Computed values

Q: What does r2SCAN + Boltzmann transport with a constant relaxation time give for Sc3RhC4 (C2/m) (r2SCAN structure, axes c < a < b) (remark: this method missed its lab check on Hall coefficients for a constant mean free path; so anisotropic that a polycrystal's value can lie far from the mean)?
A: The orientation-averaged normal Hall coefficient at 295 K (low field, negative for n-type conduction) is 12.6 ×10⁻¹⁰ m³/C.